Simulation summary

| formula | symmetry | case | functional | result |
|---|---|---|---|---|
| Mn11Ge8 | Pnma, #62 | (100) facet | RPBE | adsorption energy of O by RPBE -0.58 eV; adsorption energy of N by RPBE -0.72 eV; adsorption energy of N less that of O by RPBE -0.134 eV |
| scheelite-type NaIO4 | I41/a | - | DFT-HSE06 | calculated band gap 4.1 eV |